Task: estimate the hybrid DFT (HSE06) result for Al6S2OSe6 (Imm2).
Answer: mixing energy relative to Al2SSe2 and Al2OSe2 in the Imm2 structure 0.765 meV atom⁻¹

Q: What does hybrid DFT (HSE06) give for Al6SO2Se6 (Imm2)?
A: The mixing energy relative to Al2SSe2 and Al2OSe2 in the Imm2 structure is 1.463 meV atom⁻¹.